| crystal | space group | case | functional | calculated minimum direct energy gap [eV] |
|---|---|---|---|---|
| Na2HfSiO5 | Pna21 | no spin | r²SCAN | 4.18 |
| AcNbO4 | I41/a | - | HSE | 6.07 |
| B2O3 | I213 | - | HSE | 8.51 |
| monoclinic LiCrB2O4(OH)2 | C2/c, #15 | - | r2SCAN+U | 3.58 |
| triclinic (ClO2F)2·HF | P1, #1 | - | HSE | 4.84 |
| hexagonal Be2CON2 | P63cm, #185 | - | r2SCAN+rVV10 | 1.66 |
| Na2AgSiO4 | C2/c | - | HSE | 2.00 |
| monoclinic PtGaAlO5 | Cc, #9 | - | r²SCAN | 1.93 |